Within GGA-PBE, a 2D sheet of CdSeSiTe$_2$ is found to have a lattice constant a of 3.837 Å, a mean distance to the nearest neighbour of 2.781 Å, a height between the outermost atoms of 6.866 Å, a shortest distance from Cd to its first shell of neighbours of 2.918 Å and a longest distance from Cd to its first shell of neighbours of 2.924 Å.

Cd$_3$Mg$_4$S$_4$Se$_3$ (#160) (+1.2% biaxial strain parallel to (11-20)) was studied in GGA-PBEsol, where its lattice constant a equals 4.161 Å, its lattice constant c equals 71.62 Å, its density equals 3.753 g/cm³, its mean distance to the nearest neighbour equals 2.506 Å, its shortest distance from Se to its first shell of neighbours equals 2.553 Å and its longest distance from Se to its first shell of neighbours equals 2.648 Å.

Within GGA-PBE, CuGaO2 (R3m) is found to have a lattice constant a of 3.291 Å, a lattice constant c of 16.05 Å, a density of 5.467 g/cm³, a mean distance to the nearest neighbour of 1.925 Å, a shortest distance from Ga to its first shell of neighbours of 1.865 Å and a longest distance from Ga to its first shell of neighbours of 1.987 Å. When CuGaO2 (R-3m) is measured, the density is 6.034 g/cm³ (X-ray).

Within GGA-PBE, LiMg$_2$Pt (#225) (+1% biaxial strain parallel to (111)) is found to have a lattice constant a of 6.458 Å, a density of 6.181 g/cm³, a mean distance to the nearest neighbour of 2.770 Å, a shortest distance from Li to its first shell of neighbours of 2.771 Å, a longest distance from Li to its first shell of neighbours of 2.805 Å and a strain normal to the (111) plane of -0.414 %.

4H-zinc monosulfide (#186) (+0.75% biaxial strain parallel to (0001)) was studied in GGA-PBEsol, where its lattice constant a equals 3.815 Å, its lattice constant c equals 12.34 Å, its density equals 4.162 g/cm³, its mean distance to the nearest neighbour equals 2.325 Å, its shortest distance from Zn to its first shell of neighbours equals 2.322 Å and its longest distance from Zn to its first shell of neighbours equals 2.330 Å. When unstrained ZnS (4H, P63mc) is measured, a = 3.82, c = 12.48 Å. When unstrained ZnS (phase not stated) is measured, the density is 4.04 g/cm³.

Within GGA-PBE, As$_4$MnSnZr$_{10}$ (#97) is found to have a lattice constant a of 10.77 Å and a lattice constant c of 5.494 Å.

TiBiFe2O6 (R3) (at 3 GPa) was studied in GGA-PBE, where its lattice constant a equals 5.310 Å, its lattice constant c equals 14.19 Å, its density equals 6.677 g/cm³ and its mean distance to the nearest neighbour equals 1.993 Å.

24R-carborundum (-1.2% biaxial strain parallel to (0001)) was studied in GGA-PBE, where its lattice constant a equals 3.058 Å, its lattice constant c equals 60.87 Å, its density equals 3.241 g/cm³, its mean distance to the nearest neighbour equals 1.878 Å, its shortest distance from Si to its first shell of neighbours equals 1.877 Å and its longest distance from Si to its first shell of neighbours equals 1.900 Å. In the lab, unstrained SiC (21R, R3m) shows a = 3.08, c = 52.89 Å. In the lab, unstrained SiC (phase not stated) shows a density of 3200 kg/m³ (filament).

Within GGA-PBE, G-phase Co$_{16}$Si$_7$Ti$_6$ is found to have a lattice constant a of 11.10 Å. Measurements on it find a = 11.201 Å (Mg6Cu16Si7 type).

Within GGA-PBE, ordered W$_{0.5}$Mo$_{0.5}$N (#156) (-0.75% biaxial strain parallel to (0001)) is found to have a lattice constant a of 5.695 Å, a lattice constant c of 5.754 Å, a density of 12.65 g/cm³, a mean distance to the nearest neighbour of 2.158 Å, a shortest distance from N to its first shell of neighbours of 2.139 Å and a longest distance from N to its first shell of neighbours of 2.233 Å.

Within GGA-PBEsol, AsIn$_4$NP$_2$ (#160) is found to have a lattice constant a of 4.033 Å, a lattice constant c of 39.92 Å, a density of 5.405 g/cm³ and a mean distance to the nearest neighbour of 2.413 Å.

Within GGA-PBE, ordered Ga$_{0.5}$Al$_{1.5}$O$_3$ (#8) (+1% biaxial strain parallel to (100)) is found to have a lattice constant a of 11.98 Å, a lattice constant b of 3.014 Å, a lattice constant c of 5.779 Å, a density of 4.047 g/cm³, a mean distance to the nearest neighbour of 1.818 Å and a shortest distance from Ga to its first shell of neighbours of 1.962 Å.

Cu2CoSnSe4 (I-42m) was studied in GGA-PBEsol, where its lattice constant a equals 5.632 Å, its lattice constant c equals 11.03 Å, its density equals 5.889 g/cm³, its mean distance to the nearest neighbour equals 2.375 Å, its shortest distance from Sn to its first shell of neighbours equals 2.630 Å and its longest distance from Sn to its first shell of neighbours equals 2.630 Å. Measurements on it find a = 5.667 Å (tetragonal) and a density of 5.66 g/cm³ (tetragonal, X-ray density).

Within GGA-PBE, cubic CsPbBr3 (Pm-3m) is found to have a lattice constant a of 6.010 Å, a density of 4.436 g/cm³ and a mean distance to the nearest neighbour of 3.254 Å. In experiments on it, a = 5.874 Å (cubic perovskite). In experiments on CsPbBr3 (orthorhombic, Pnma), the density is 4.86 g/cm³.

ordered SnZr$_{0.5}$Ti$_{0.5}$O$_3$ (#25) was studied in r²SCAN, where its lattice constant a equals 3.958 Å, its lattice constant b equals 7.847 Å, its lattice constant c equals 4.441 Å, its density equals 5.688 g/cm³, its mean distance to the nearest neighbour equals 1.997 Å and its shortest distance from Sn to another atom equals 2.338 Å.

Within r²SCAN, HfZr2TiO8 (C222) (+1% biaxial strain in the (001) plane) is found to have a lattice constant a of 5.630 Å, a lattice constant b of 10.52 Å, a lattice constant c of 5.513 Å, a density of 5.462 g/cm³, a mean distance to the nearest neighbour of 2.015 Å and a shortest distance from Ti to its first shell of neighbours of 1.968 Å.

CGe$_3$Si$_4$ (#38) (under uniaxial strain of -0.5% in the [010] direction) was studied in GGA-PBEsol, where its lattice constant a equals 3.685 Å, its lattice constant b equals 7.480 Å, its lattice constant c equals 10.59 Å, its density equals 3.896 g/cm³, its mean distance to the nearest neighbour equals 2.200 Å and its shortest distance from C to its first shell of neighbours equals 2.092 Å.

Within DFT-LDA, AgSb2Au (Cmmm) is found to have a lattice constant a of 3.072 Å, a lattice constant b of 5.649 Å, a lattice constant c of 9.927 Å, a density of 10.57 g/cm³, a mean distance to the nearest neighbour of 2.909 Å and a shortest distance from Sb to its first shell of neighbours of 2.900 Å.

Fe$_2$Ni$_4$PdPt (#47) (+2% biaxial strain parallel to (001)) was studied in GGA-PBEsol, where its lattice constant a equals 3.683 Å, its lattice constant b equals 3.700 Å, its lattice constant c equals 7.082 Å, its density equals 11.15 g/cm³, its mean distance to the nearest neighbour equals 2.553 Å and its shortest distance from Fe to its first shell of neighbours equals 2.550 Å.

SrTiO3 (P4mm) was studied in GGA-PBE, where its lattice constant a equals 3.933 Å, its lattice constant c equals 3.983 Å, its density equals 4.946 g/cm³, its mean distance to the nearest neighbour equals 2.078 Å and its shortest distance from Ti to another atom equals 1.864 Å. Measurements on SrTiO3 (Pm-3m) find a density of 5.122 g/cm³ (293 K).

Within PBE+U, CrLiO$_6$Si$_2$ pyroxene (#15) is found to have a lattice constant a of 9.703 Å, a lattice constant b of 8.754 Å, a lattice constant c of 5.352 Å and a β of the conventional cell of 110.5 °.

BiGaRu$_3$Y (#187) was studied in GGA-PBEsol, where its lattice constant a equals 5.618 Å, its lattice constant c equals 4.058 Å, its density equals 10.04 g/cm³ and its mean distance to the nearest neighbour equals 2.676 Å.

WTaTe4 (P-6m2) (+1.5% biaxial strain in the (0001) plane) was studied in rev-vdW-DF2, where its lattice constant a equals 3.659 Å, its lattice constant c equals 13.83 Å, its density equals 9.062 g/cm³, its mean distance to the nearest neighbour equals 2.780 Å, its shortest distance from W to its first shell of neighbours equals 2.759 Å and its longest distance from W to its first shell of neighbours equals 2.759 Å.

Ag$_3$F$_{12}$KMn$_4$ (#38) was studied in PBE+U, where its lattice constant a equals 8.376 Å, its lattice constant b equals 8.285 Å and its lattice constant c equals 8.325 Å.

BaSrTi2O6 (P4/mmm) (at 12 GPa) was studied in GGA-PBE, where its lattice constant a equals 3.905 Å, its lattice constant c equals 7.804 Å, its density equals 5.812 g/cm³, its mean distance to the nearest neighbour equals 2.102 Å, its shortest distance from Sr to its first shell of neighbours equals 2.713 Å and its longest distance from Sr to its first shell of neighbours equals 2.762 Å.

Within GGA-PBE, SrCaCo2O4 (I4/mmm) (+1.5% biaxial strain in the (110) plane) is found to have a lattice constant a of 5.436 Å, a lattice constant c of 6.943 Å, a density of 5.012 g/cm³, a mean distance to the nearest neighbour of 2.078 Å, a shortest distance from Ca to its first shell of neighbours of 2.571 Å and a longest distance from Ca to its first shell of neighbours of 2.608 Å.

ThCr2Si2 (I4/mmm) (+3% biaxial strain in the (001) plane) was studied in GGA-PBEsol, where its lattice constant a equals 4.148 Å, its lattice constant c equals 10.08 Å, its density equals 7.513 g/cm³, its mean distance to the nearest neighbour equals 2.591 Å, its shortest distance from Th to its first shell of neighbours equals 3.177 Å and its longest distance from Th to its first shell of neighbours equals 3.263 Å. When unstrained ThCr2Si2 (ThCr2Si2 type, I4/mmm) is measured, a = 4.043, c = 10.577 Å (X-ray diffraction) and the density is 7.53 g/cm³ (X-ray density, X-ray diffraction).

PrNi6Ge6 (P6/mmm) was studied in GGA-PBE, where its lattice constant a equals 5.215 Å and its lattice constant c equals 7.967 Å.

ordered Ge$_{1.5}$Si$_{1.5}$N$_4$ (#159) (+1% biaxial strain parallel to (0001)) was studied in r²SCAN, where its lattice constant a equals 8.037 Å, its lattice constant c equals 5.753 Å, its density equals 4.274 g/cm³, its mean distance to the nearest neighbour equals 1.768 Å, its shortest distance from N to its first shell of neighbours equals 1.740 Å and its longest distance from N to its first shell of neighbours equals 1.875 Å.

Within GGA-PBEsol, Cs₂CuAsBr₆ (No. 123) is found to have a lattice constant a of 5.248 Å, a lattice constant c of 10.72 Å, a density of 4.970 g/cm³ and a mean distance to the nearest neighbour of 2.830 Å.

InGa3Sb4 (P3m1) (-3% biaxial strain in the (0001) plane) was studied in GGA-PBEsol, where its lattice constant a equals 4.251 Å, its lattice constant c equals 14.67 Å, its density equals 5.868 g/cm³, its mean distance to the nearest neighbour equals 2.635 Å, its shortest distance from Ga to its first shell of neighbours equals 2.619 Å and its longest distance from Ga to its first shell of neighbours equals 2.650 Å.

Mg2SSe (R-3m) was studied in GGA-PBEsol, where its lattice constant a equals 3.759 Å, its lattice constant c equals 18.42 Å, its density equals 3.527 g/cm³, its mean distance to the nearest neighbour equals 2.641 Å, its shortest distance from Mg to its first shell of neighbours equals 2.624 Å and its longest distance from Mg to its first shell of neighbours equals 2.694 Å.